Within MACE-MPA-0 (machine-learned potential), CSi5 in Imm2, no. 44 (remark: doubtful: it relaxed to a cell whose proportions differ from the given one's by over 8%) is found to have a ΔH_f of 0.17 eV per atom.